First-principles data

## tetragonal Sr2HfCoO6 (I4/mmm), C_O defect, 1 in 18
DFT-PBEsol results
lattice parameter a: 5.542 angstrom
lattice parameter c: 7.846 angstrom
average distance from the impurity site to the 2 nearest atoms: 1.978 angstrom
change in average atomic volume: 1.786 %

## MnO2 (Fd-3m), (001) surface, 8.0 Å film
DFT (r2SCAN) results
remark: not the ground state
EA: 5.40 eV
experiment: MnO2 (β, P42/mnm): electron affinity = 5.29 eV (pyrolytic, n-type, high vacuum after heat treatment)

## orthorhombic BaSrCdPBi (Cmc21)
hybrid DFT (HSE06) results
lattice parameter a: 4.642 angstrom
cell parameter along the b axis: 17.36 angstrom
lattice parameter c: 8.161 angstrom
crystal density: 5.832 g/cm3
average nearest-neighbour interatomic distance: 2.927 angstrom
smallest interatomic separation: 2.703 angstrom

## tetragonal Ta3Au (P4/mmm), neutral Ta_Au defect, 32-atom cell
DFT (r2SCAN) results
average displacement of first-nearest-neighbor atoms away from the defect site: -0.024 angstrom
greatest distance moved by any host atom: 0.106 angstrom

## In2Al3P2As3 (C2), (100) surface, 13.6 Å film
hybrid DFT (HSE06) results
VBM depth below vacuum: 4.99 eV

## HfWRuC (P-6m2), neutral C vacancy, 32-atom cell
DFT-PBEsol results
DOS near EF (about ±0.4 eV): 0.597 states/eV per atom

## monoclinic Mg3Zn2Cd4Se9 (Cm)
PET-MAD-S 1.6 (machine-learned potential) results
formation energy from the elements: -1.02 eV/atom

## GaAlNP (Pmn21), neutral Al interstitial, 32-atom cell, from the pure elements
hybrid DFT (HSE06) results
remark: doubtful: it includes the strain energy of another functional's geometry
formation enthalpy: 3.10 eV

## Na2ScCrO4 (P2/m), neutral O vacancy (6-fold site), 32-atom cell, from the pure elements
DFT (LDA) results
remark: doubtful: it includes the strain energy of another functional's geometry
formation enthalpy: 6.54 eV

## monoclinic ordered Hf0.5Ti1.5MoC2N (C2)
TM results
calculated VBM–CBM gap: 0.00 eV

## monoclinic ordered Mg0.4Cd0.6S0.4Se0.6 (Cm), (0 1 0) slab, 6.3 Å film
DFT (r2SCAN) results
surface energy per unit area: 0.50 J m-2

## FeB-type TiB, Pb_Ti defect, 25% Pb
hybrid DFT (HSE06) results
DOS near EF (about ±0.4 eV): 0.221 states/eV per atom